First-principles data

At the PBE level, ordered CoGe<sub>0.625</sub>Si<sub>0.375</sub> [R3, No. 146] shows a cell volume per atom of 11.8 Å3/atom.
According to PBEsol, the potassium yttrium tin oxide KYSn<sub>2</sub>O<sub>6</sub> [P4/mmm, No. 123] has a directionally averaged hole effective mass (harmonic mean) of 1.528 m_e.
At the LDA level, SSe<sub>2</sub>Zn<sub>3</sub> [P3m1, No. 156] (+0.5% axial strain in the [1-100] direction) shows a CBM effective mass of 0.11 m_e.
At the optB88-vdW level, CdSSeSn [Pm, No. 6] (-3% isotropic strain within the (001) plane) shows a calculated energy band gap of 0.00 eV.